1. zirconium vanadium nitride (Zr₄VN₄) (space group I4/m): PBEsol calculated E_gap 0.00 eV
2. cesium silver chloride (CsAgCl₂), (001)-oriented slab, thickness ≈ 11 Å: r2SCAN conduction band minimum below the vacuum level 2.26 eV
3. Mg2HgZnS4 (space group P3m1): HSEsol calculated lowest direct band-gap energy E_dir 2.031 eV
4. Zr-In compound Zr₅In (space group Cmmm), (100) face, 8.8 Å thick film: HSE06 (remark: doubtful: it includes the strain energy of another functional's geometry) surface energy 1.61 J m⁻²